Simulation summary

crystal & system & functional & remark & +3/+1 CTL referenced to the VBM of amorphous InGaZnO$_{4}$ [eV] \\
\hline
interstitial In near a-SiO$_{2}$ on a-InGaZnO$_{4}$, model 2 & distance to interface 1 = 0.6 Å, in a-SiO$_{2}$, CN(O) = 6 at q = +3, CN(O) = 6 at q = +1 & HISS & one site in one model; includes a wider rearrangement of the stack; not converged with the cell's size; the same calculation in HSE06 missed its lab check & 2.97 \\